Simulation summary

TeO3 [R-3c] by r2SCAN meta-GGA => magnetic moment 0.00 μ_B/atom